DFT results

1. Sr$_{3}$Ir$_{4}$Al$_{4}$ (I$\bar{4}$3m, #217): r²SCAN K$_{0}$ 104 GPa
2. Rh$_{6}$Ga$_{5}$ (Immm, #71): r²SCAN K$_{0}$ 194 GPa